Simulation summary

HfZr2TiN4 (P4/mmm)
functional: PBE
mean density of states in a window of roughly ±0.4 eV centred on E$_F$: 0.387 states/eV per atom

hR6-calcium disilicide, Al$_\text{Si}$ center (site 1 of 2), substituted fraction x = 1/16
functional: r2SCAN
mean density of states in a window of roughly ±0.4 eV centred on E$_F$: 0.157 states/eV per atom

Pt$_8$Ti (I4/mmm), Ni$_\text{Pt}$ center (next to 11 Pt and 1 Ti), Ni doping level: 12.5%
functional: PBEsol
mean density of states in a window of roughly ±0.4 eV centred on E$_F$: 0.903 states/eV per atom

ZrHf$_5$N$_6$ (P2/m), C$_\text{N}$ center (site 1 of 4), C doping level: 8.33%
functional: r2SCAN
mean density of states in a window of roughly ±0.4 eV centred on E$_F$: 0.277 states/eV per atom

WNb$_2$CN$_2$ (P3m1), S$_\text{N}$ center (next to 6 Nb), substituted fraction x = 1/8
functional: PBE
mean density of states in a window of roughly ±0.4 eV centred on E$_F$: 0.145 states/eV per atom

GeSSe (P-3m1), V$_\text{Se}^{0}$ center, cell size N$_{atoms}$ = 54
functional: r2SCAN
mean density of states in a window of roughly ±0.4 eV centred on E$_F$: 0.145 states/eV per atom

MoSnCu$_2$S$_6$ (R3), Mo$_\text{Cu}^{0}$ center (3-fold site), cell size N$_{atoms}$ = 30
functional: RPBE
mean density of states in a window of roughly ±0.4 eV centred on E$_F$: 0.439 states/eV per atom

Ti$_3$Zr$_2$N$_5$ (I4/mmm)
functional: PBEsol
mean density of states in a window of roughly ±0.4 eV centred on E$_F$: 0.388 states/eV per atom

TiHfS$_2$Se$_2$, Bi$_\text{Hf}$ center in a sheet, Bi doping level: 25%
functional: LDA
mean density of states in a window of roughly ±0.4 eV centred on E$_F$: 0.179 states/eV per atom

FeGa2S4, sheet
functional: vdW-DF-cx
mean density of states in a window of roughly ±0.4 eV centred on E$_F$: 0.571 states/eV per atom
spin polarization P close to the Fermi level: -49.93 %
largest single-site spin moment (m$_{max}$): 3.128 Bohr magnetons

Ga$_4$In$_2$Au$_3$ (P-3m1), Zn$_\text{Ga}$ center (10-fold site), Zn doping level: 25%
functional: r2SCAN
mean density of states in a window of roughly ±0.4 eV centred on E$_F$: 0.309 states/eV per atom

Ti6BSi2 (P-62m), neutral Ti vacancy (14-fold site), 27-atom cell
functional: PBE
mean density of states in a window of roughly ±0.4 eV centred on E$_F$: 0.902 states/eV per atom

Zr$_3$HfN$_4$ (Cmmm), P$_\text{N}$ center (next to 2 Hf and 4 Zr), P doping level: 6.25%
functional: r2SCAN
mean density of states in a window of roughly ±0.4 eV centred on E$_F$: 0.314 states/eV per atom

TiHfSiGe (Pm), As$_\text{Ge}$ center (9-fold site), As doping level: 25%
functional: SCAN
mean density of states in a window of roughly ±0.4 eV centred on E$_F$: 0.357 states/eV per atom

PtSTe (P-3m1), Bi$_\text{Te}$ center, substituted fraction x = 1/8
functional: r²SCAN+D3(BJ)-ATM
mean density of states in a window of roughly ±0.4 eV centred on E$_F$: 0.404 states/eV per atom

CuAl2-type FeZr$_2$, Fe$_\text{i}^{0}$ center, cell size N$_{atoms}$ = 24
functional: LDA
mean density of states in a window of roughly ±0.4 eV centred on E$_F$: 1.032 states/eV per atom